Formula & System & Functional & Mean length of the stretching bonds [Å] & Cartesian force constant between the bond's two atoms (along the bond) [eV/Å²] & Hydrogen-bond length from H to Br [Å] \\
\hline
Q³ α-cristobalite SiO$_2$(101) surface (4.9 SiOH nm⁻²) & band of the O-H stretch of weakly hydrogen-bonded OH bonded to Si (the lower in wavenumber of 2 such; one mode per cell) at the reacting site before the step O-HfBr3* + NH3 → O-HfBr2(NH2)* + HBr (earlier: HfBr4 binds at O-H and loses Br as HBr), 1.6 nm² cell & r2SCAN+rVV10 & 0.969 & 45.1 & 2.40 \\